r2SCAN run on a-InGaZnO4, Zn atom (bonded to 5 O; 3.97 Å from the defect) at interstitial H (charge -1; as H on metal; nearest metals Zn at 1.7 Å, In at 1.9 Å, Zn at 2.4 Å, In at 3.1 Å and Ga at 3.5 Å) (remark: not checked against measurements; a learned potential made the glass; usually not the lowest form at this charge; without the cell's charged background, about 0.2 eV higher per unit of positive charge; with the core hole its sign may differ) finished: initial-state Zn 1s binding-energy shift (relative to its element's mean in the defect-free film) = -0.64 eV, initial-state Zn 1s binding-energy shift (relative to the same atom without the defect) = -0.20 eV
r2SCAN run on amorphous In-Ga-Zn oxide (In:Ga:Zn = 1:2:1), Zn atom (bonded to 5 O; to 4 O without the defect; 3.90 Å from the defect) at an O vacancy holding one H (charge -1; as H on metal; the missing O was bonded to 1 In, 2 Ga and 1 Zn; nearest metals Zn at 1.8 Å, In at 2.2 Å, Ga at 2.4 Å, Ga at 3.1 Å and Zn at 3.4 Å) (remark: not checked against measurements; a learned potential made the glass; it may ionize in a larger cell; metals trap two of the electrons, and in HSE06 such forms are almost never as stable as charge +1; without the cell's charged background, about 0.2 eV higher per unit of positive charge; with the core hole its sign may differ) finished: initial-state Zn 1s binding-energy shift (relative to its element's mean in the defect-free film) = 0.00 eV, initial-state Zn 1s binding-energy shift (relative to the same atom without the defect) = -0.41 eV